Calculated properties

Q: What does r2SCAN ΔSCF on r2SCAN+rVV10 geometries give for a surface Ir atom (bonded to 9 Ir, and to O of the adsorbate; 1.2 Å below the adsorbate-free surface's top heavy atom) beside intact adsorbed acetylacetone (enol) on Ir(111) with one fcc-bound O atom per four top-layer Ir atoms (2×2 periodicity) (areal coverage of 0.98 per square nanometer) (remark: its lab check passed, but had no case like this; a bond of the surface opens)?
A: The iridium 4f7/2 electron binding energy below the Fermi level after calibration against a single experimental peak is 60.83 eV, the Ir 4f7/2 binding energy shift relative to the substrate peak is 0.02 eV, the Ir 4f7/2 CLS in the initial-state approximation, relative to the substrate peak is -0.04 eV and the final-state (screening) contribution to the Ir 4f7/2 binding energy shift from the substrate line is 0.06 eV.